vapour-phase ligand metathesis PtH(CH$_{3}$)(1,5-C8H12) + BH$_{3}$ → PtH$_{2}$(1,5-C8H12) + BH$_{2}$CH$_{3}$, cod: 1,5-cyclooctadiene by ωB97X-D3(BJ) -> d(Pt–H) of the new bond in the first product 1.59 Å, Mayer bond order (MBO) of the newly formed Pt–H bond in the first product 0.91, Hirshfeld charge q(Pt) in the first product 0.17 e, r_B–C (new bond in product 2) 1.56 Å, Mayer bond order between the newly bonded B and C atoms in the second product 1.16, Hirshfeld charge on B in the second product 0.18 e